Simulation summary

| Formula | Space group | Theory | Bulk modulus [GPa] | experiment |
|---|---|---|---|---|
| Cu3AuIn4Te8 | P1 | r²SCAN+rVV10 | 52 | - |
| Sc4Pd3In | Im-3m | DFT (r2SCAN) | 107 | - |
| Cd16ReSi15N32 | P1, #1 | DFT (r2SCAN) | 179 | - |
| GdAg2Au | Pmmn, #59 | DFT (r2SCAN) | 89 | - |
| Sm2CuS | Cmcm, #63 | DFT (r2SCAN) | 79 | - |
| Sm3ErO6 | R-3, #148 | DFT (r2SCAN) | 146 | - |
| CaHfSb2 | R-3m | DFT (r2SCAN) | 60 | - |
| Dy3InSe2 | P-3m1, #164 | r²SCAN+rVV10 | 77 | - |
| NaCa3RuO6 | R-3c, #167 | DFT (r2SCAN) | 113 | - |
| BaNi3Si2 | P6_3/mmc, #194 | DFT (PBEsol) | 99 | - |
| calcium hydroxide | P-3m1, #164 | r²SCAN+rVV10 | 43 | bulk modulus 33 GPa |
| Sc2CoCuSn2 | Pmc21 | DFT (r2SCAN) | 90 | - |
| HoBiS3 | R3c, #161 | r²SCAN+rVV10 | 69 | - |
| AlSiP3 | Pnma, #62 | r²SCAN+rVV10 | 94 | - |
| sodium gadolinium sulfide | R-3m, #166 | r²SCAN+rVV10 | 50 | - |
| PtBe4Al | F-43m, #216 | DFT (r2SCAN) | 166 | - |